## C5H12Se4 (#82)
rVV10 results
calculated band gap: 3.16 eV

## C4 N5 S3 (#2), at a pressure of 4 GPa
DFT (LDA) results
electronic DOS in a window of about ±0.4 eV centered on the Fermi energy: 0.139 states/eV per atom

## Hf3 Ni1 Pt2 Si3 (#156)
DFT (PBEsol) results
remark: without LO-TO splitting
highest optical phonon frequency at Γ: 314 cm-1

## Ga1 Mg4 Pb1 (#166)
BEEF-vdW results
electronic DOS in a window of about ±0.4 eV centered on the Fermi energy: 0.354 states/eV per atom

## pyrochlore bismuth tin oxide, +2% axial strain along [110] at fixed cross-section
M08-SO results
lowest photon energy hν with α ≥ 10 μm⁻¹: 7.086 eV
optical reflectivity at a wavelength of 589 nm: 11.44 %
refractive index n (λ = 589 nm): 2.022
extinction coefficient at 589 nm: 0.000
refractive index n (λ = 193 nm): 2.561
extinction coefficient at 193 nm: 0.000

## Ge5 Si1 Ti2 Zr1 (#5)
r2SCAN+SOC results
electronic DOS in a window of about ±0.2 eV centered on the Fermi energy: 0.420 states/eV per atom

## Fe3 Hf1 Ta2 (#123)
hybrid DFT (HSE06) results
remark: doubtful
formation energy: 0.05 eV/atom

## Cd8 Mg2 S6 Se3 Te1 (#6), at a pressure of 6 GPa
DFT (r2SCAN) results
V/N: 24.6 Å³/atom

## Ni12 Si7 V2 (#147)
DFT (r2SCAN) results
electronic DOS in a window of about ±0.4 eV centered on the Fermi energy: 0.493 states/eV per atom
electron spin polarization in an energy window around E_F: -5.31 %
largest on-site spin moment: 2.169 μ_B

## C6 Cl4 O6 Ru2 (#12), at a pressure of 2 GPa
hybrid DFT (HSE06) results
effective mass of electrons: 2.20 m_e

## Mg1 S1 Se1 Zn1 (#6), (001) biaxial strain, ε_∥ = +1.6%, ε_⊥ = 0
N12 results
one-third of the trace of the high-frequency dielectric tensor: 5.147
isotropically averaged refractive index n(λ → ∞): 2.269

## Ge1 Nb4 Pd4 Si3 (#6), uniaxial strain ∥ [010]: -3.6%
OFR2 results
electronic DOS in a window of about ±0.4 eV centered on the Fermi energy: 0.549 states/eV per atom

## Mn1 Pt14 Sn1 (#123)
hybrid DFT (HSE06) results
electronic DOS in a window of about ±0.4 eV centered on the Fermi energy: 0.658 states/eV per atom
electron spin polarization in an energy window around E_F: -11.21 %
largest on-site spin moment: 4.387 μ_B

## Sb2 Se2 Te1 (#166), uniaxial strain ∥ [11-20]: -2%
DFT (LDA) results
E_strain: 2.221 meV per atom
uniaxial stress (+ tensile, − compressive): -1.308 GPa

## Cu5 Ni4 Sn3 (#156)
hybrid DFT (HSE06) results
electronic DOS in a window of about ±0.4 eV centered on the Fermi energy: 0.327 states/eV per atom

## Ag1 Br5 Mg2 (#63)
r2SCAN+D3(BJ) results
V/N: 26.8 Å³/atom

## Cu1 Mn1 Si4 Y2 (#38)
DFT (PBEsol) results
calculated band gap: 0.00 eV

## Cd6 S1 Se2 Te3 (#25)
DFT (PBEsol) results
formation energy: -0.46 eV/atom

## Cd1 Pb1 Se4 Sn2 (#65)
N12 results
remark: without LO-TO splitting
highest optical phonon frequency at Γ: 141 cm-1

## Be1 Cd3 S2 Te2 (#6), ε_biax = +0.75% in the (001) plane
LC-ωPBE results
calculated E_g (direct): 6.107 eV

## LiNbO3-type ZnGeO3 (R3c)
DFT (r2SCAN) results
a: 5.026 Å
c: 13.07 Å
density: 6.483 g/cc
average nearest-neighbour interatomic distance: 1.897 Å

## La1 Ni1 O4 (#2)
DFT (PBEsol) results
a: 3.905 Å
length of lattice vector b: 3.944 Å
c: 5.838 Å
density: 5.659 g/cc
average nearest-neighbour interatomic distance: 1.779 Å

## β-caesium tin bromide
DFT (PBEsol) results
lowest photon energy hν with α ≥ 10 μm⁻¹: 1.905 eV
optical reflectivity at a wavelength of 589 nm: 26.73 %
refractive index n (λ = 589 nm): 2.877
extinction coefficient at 589 nm: 0.822
refractive index n (λ = 193 nm): 1.777
extinction coefficient at 193 nm: 0.704

## Au1 Cu1 Fe2 O4 (#187), (0001) biaxial strain, ε_∥ = +2.4%, ε_⊥ = 0
DFT (PBEsol) results
remark: doubtful: it relaxed to a cell whose proportions differ from the given one's by over 8%
total magnetic moment per atom: 0.26 μB/atom